Calculated properties

Calculations on hexagonal AlLiO2 in P6_3/mmc (at 4 GPa) with MS-B86bl yield a hole mass (harmonic mean over directions) of 1.166 m_e.

Calculations on orthorhombic AuIS2 in C222_1 with SCAN+rVV10 (remark: doubtful) yield a hole mass (harmonic mean over directions) of 0.595 m_e.

Calculations on rhombohedral ordered Cd0.375Hg0.125Zn0.5Se in R3m (at 1.5 GPa) with r2SCAN yield a hole mass (harmonic mean over directions) of 0.314 m_e.

Calculations on triclinic C7H10Se5 in P1 with r2SCAN yield a hole mass (harmonic mean over directions) of 2.070 m_e.

With LDA, we obtain for C3ClN in P21/m (remark: doubtful) a hole mass (harmonic mean over directions) of 1.766 m_e.

With LAK, we obtain for orthorhombic ordered Cs0.5K0.25Rb0.25Mg0.5Cd0.5Sb in Fmm2 a hole mass (harmonic mean over directions) of 0.417 m_e.

Calculations on C15H26O3S in P1 (at 0.5 GPa) with LDA yield a hole mass (harmonic mean over directions) of 4.094 m_e.

With r2SCAN, we obtain for Mg2Cd3ZnO6 in P2/m (-0.5% uniaxial strain along [010]) (remark: doubtful) a hole mass (harmonic mean over directions) of 0.795 m_e.

With r²SCAN+D3(BJ), we obtain for rhombohedral Ag6AsPS6 in R3 (at 1.5 GPa) a hole mass (harmonic mean over directions) of 0.472 m_e.

With vdW-DF-cx, we obtain for triclinic C6H23N3NiO7Se in P-1 (remark: doubtful) a hole mass (harmonic mean over directions) of 8.422 m_e.

With PBEsol, we obtain for PbZn5S6 in P3m1 a hole mass (harmonic mean over directions) of 0.535 m_e.

With TASK, we obtain for monoclinic BaGe3Te4 in Pm (-0.75% biaxial strain in the (100) plane) a hole mass (harmonic mean over directions) of 0.373 m_e.

With HSE12s, we obtain for GdTaO4 in P2/c a hole mass (harmonic mean over directions) of 1.740 m_e and a largest spin moment on one atom of 6.958 μB.

Calculations on tetragonal AgLuS2 in I4_1md (at 3 GPa) with SCAN yield a hole mass (harmonic mean over directions) of 0.518 m_e.

Calculations on tetragonal ordered Sn0.75Si0.25O2 in I-42m (on the lattice of Zr3SiO8) with PBEsol (remark: doubtful) yield a hole mass (harmonic mean over directions) of 4.712 m_e.

Calculations on triclinic C10H14N4O3 in P-1 with PBEsol+D3(BJ) (remark: doubtful) yield a hole mass (harmonic mean over directions) of 7.404 m_e.

With LDA, we obtain for anosovite-type N5Ta3 a hole mass (harmonic mean over directions) of 0.522 m_e.

With r2SCAN, we obtain for KNbO3 in Pm-3m (at 4 GPa) (remark: doubtful) a hole mass (harmonic mean over directions) of 1.448 m_e.

Calculations on triclinic C2H7N3O2 in P-1 (at 1 GPa) with HISS (remark: doubtful) yield a hole mass (harmonic mean over directions) of 2.884 m_e.

With LDA, we obtain for SnC in P63mc (+1.6% uniaxial strain along [11-20], other dimensions held) a hole mass (harmonic mean over directions) of 0.226 m_e, an energy relative to the unstrained cell of 3.364 meV/atom and a uniaxial stress, positive in tension of 4.243 GPa.

Calculations on orthorhombic ordered PbS0.25Se0.5Te0.25 in Imma (Imma order with 62% unlike pairs) with r2SCAN yield a hole mass (harmonic mean over directions) of 0.115 m_e and an energy relative to the P2/m order of 15.74 meV/atom.

With PBEsol, we obtain for tetragonal ordered Mg0.5Cd0.25Zn0.25Te in I-42m (+2% biaxial strain in the (001) plane) a hole mass (harmonic mean over directions) of 0.301 m_e, an energy relative to the unstrained cell of 3.058 meV/atom and a mean in-plane stress, positive in tension of 0.771 GPa.

With r2SCAN, we obtain for monoclinic In2O3 in C2/m (at 4 GPa) a hole mass (harmonic mean over directions) of 1.213 m_e.

With rev-vdW-DF2, we obtain for orthorhombic Ga2Te5 in Cmc2_1 (remark: doubtful) a hole mass (harmonic mean over directions) of 0.302 m_e.

With r2SCAN, we obtain for Ba5Se4Te in I4/m a hole mass (harmonic mean over directions) of 0.518 m_e.

With HSE06, we obtain for monoclinic Li3NbO4 in P2/c (remark: doubtful) a hole mass (harmonic mean over directions) of 1.755 m_e.

With TM, we obtain for tetragonal GeO4Pt in I4_1md a hole mass (harmonic mean over directions) of 1.848 m_e.

Calculations on monoclinic C6H6Te6 in P2_1/c with PBEsol+D3 (remark: doubtful) yield a hole mass (harmonic mean over directions) of 1.254 m_e.

Calculations on InGaS3 in P61 (at 3 GPa) with r2SCAN (remark: doubtful: two programs disagree under PBEsol) yield a hole mass (harmonic mean over directions) of 2.024 m_e.

Calculations on BaSrHf2O6 in P4/mmm with r2SCAN (remark: doubtful) yield a hole mass (harmonic mean over directions) of 1.250 m_e.

With r2SCAN, we obtain for orthorhombic Al2O5Ti in Pnnm (+1% biaxial strain in the (010) plane) (remark: doubtful) a hole mass (harmonic mean over directions) of 3.827 m_e.

With r2SCAN, we obtain for Ba2ScTaO6 in P4/mmm (remark: doubtful) a hole mass (harmonic mean over directions) of 1.700 m_e.